α-germanium, Cd_Ge center, 1E20 defects/cc, defect charge -2, free-carrier scattering off by r2SCAN + T-matrix and Boltzmann transport (remark: this method missed its lab check on dopants that give free carriers) => mean phonon-defect scattering rate from the mass change alone (0.5 THz) 0.0034 ns⁻¹, mean phonon-defect scattering rate from the mass change alone (1 THz) 0.066 ns⁻¹, mean phonon-defect scattering rate from the mass change alone (1.5 THz) 0.56 ns⁻¹, mean phonon-defect scattering rate from the mass change alone (2 THz) 5.7 ns⁻¹, mean phonon-defect scattering rate from the mass change alone (3 THz) 6.5 ns⁻¹, mean phonon-defect scattering rate from the mass change alone (4 THz) 2.3 ns⁻¹
clean InP (110) facet, reaction Ga(C2H5)3(g) → Ga(C2H5)2* + C2H5* (dissociative adsorption; Ga(C2H5)2 goes to the P atom and C2H5 to the In atom) at two top atoms that surface each other across a trough (bare In and bare P), 1.47 nm² surface cell by RPBE//r2SCAN+rVV10 (remark: not checked against measurements) => adsorption energy before reaction (negative if bound) 0.01 eV, reaction energy (from the separated reactants to the product) 0.09 eV
isolated system of one neutral krypton atom and one neutral xenon atom, most stable electronic state found by scalar-relativistic r2SCAN => highest occupied orbital energy (2.2 Å apart) -4.62 eV, highest occupied orbital energy (2.4 Å apart) -5.66 eV, highest occupied orbital energy (2.6 Å apart) -6.51 eV, highest occupied orbital energy (2.8 Å apart) -7.15 eV, highest occupied orbital energy (3 Å apart) -7.63 eV, highest occupied orbital energy (3.25 Å apart) -8.03 eV
CH3-terminated amorphous SiO2 (4.1 Si-CH3 nm⁻²), N atom (in a molecule with no bond to the surface; bonded to 2 C and Zr; one of 4 alike) of intact adsorbed Zr(NEtMe)4, θ = 0.69 nm⁻² by PBEsol ΔSCF on r2SCAN+rVV10 geometries (remark: its lab check passed, but had no case like this; one small patch, and a learned potential made the glass) => core-level N 1s binding energy (from the vacuum level of the adsorbate-free surface, calibrated to one measured line) 401.93 eV